{"compound": "β-Ga₂O₃", "space_group": "#12", "system": "In(Ga) center, octahedral Ga site, neutral, 1e20 defects/cm³", "method": "PBEsol (partly with r²SCAN force constants) + T-matrix and Boltzmann transport", "remark": "the same calculation in r2SCAN missed its lab check", "average phonon-defect scattering rate at 1.5 THz due to the mass difference only [ns⁻¹]": 0.25, "average phonon-defect scattering rate at 2 THz due to the mass difference only [ns⁻¹]": 1.2, "average phonon-defect scattering rate at 3 THz due to the mass difference only [ns⁻¹]": 12, "average phonon-defect scattering rate at 4 THz due to the mass difference only [ns⁻¹]": 22, "average phonon-defect scattering rate at 6 THz due to the mass difference only [ns⁻¹]": 10}
{"compound": "3C-SiC", "space_group": "F-43m", "system": "Ca on C's site, charge +3, 1 unpaired electron, Ca relaxed off the site, no free-carrier scattering, 1e20 defects/cm³", "method": "PBEsol (partly with r²SCAN force constants) + T-matrix and Boltzmann transport", "remark": "the same calculation in r2SCAN missed its lab check on dopants that give free carriers; leaves out scattering by the defect's spin or reorientation; from a small supercell, whose images affect the defect strongly", "average phonon-defect scattering rate at 2 THz due to the mass difference only [ns⁻¹]": 0.080, "average phonon-defect scattering rate at 3 THz due to the mass difference only [ns⁻¹]": 0.47, "average phonon-defect scattering rate at 4 THz due to the mass difference only [ns⁻¹]": 1.9, "average phonon-defect scattering rate at 6 THz due to the mass difference only [ns⁻¹]": 20, "average phonon-defect scattering rate at 8 THz due to the mass difference only [ns⁻¹]": 62, "average phonon-defect scattering rate at 12 THz due to the mass difference only [ns⁻¹]": 27}